DFT results

- SrCa3Hg8 (Cm): r2SCAN meta-GGA (remark: doubtful: the reference from which the result counts may be unsound) energy of mixing from CaHg2 and SrHg2 in the Imma structure 7.464 meV/atom